First-principles data

Compound  Space group  Theory  Mean bond length at the Y site for 14-fold coordination [Å]
Y2ScNiZn2  P2/m  r2SCAN  3.183